Compound  Space group  System  Method  Result
paramelaconite (Cu$_4$O$_3$)  -  S-for-Cu substitution (2-fold site), 1 of 16 replaced  PBEsol+DMFT  maximum dynamically screened moment of a d shell in the paramagnetic state 0.839 μB; maximum short-time (τ = 0) d-shell moment 0.943 μB
Ti4Fe2As3  Amm2  (010) surface, 5.5 Å film  PBEsol+DMFT  maximum dynamically screened moment of a d shell in the paramagnetic state 2.171 μB; maximum short-time (τ = 0) d-shell moment 2.505 μB
Mn$_3$Co$_7$Pt$_2$  Pm  Fe-for-Co substitution (site 2 of 4), 1 of 14 replaced  PBEsol+DMFT  maximum dynamically screened moment of a d shell in the paramagnetic state 2.870 μB; maximum short-time (τ = 0) d-shell moment 3.235 μB
Zr4FeNiAs2  Pm  -  PBEsol+DMFT  maximum dynamically screened moment of a d shell in the paramagnetic state 0.360 μB; maximum short-time (τ = 0) d-shell moment 1.806 μB; quasiparticle mass enhancement 1.157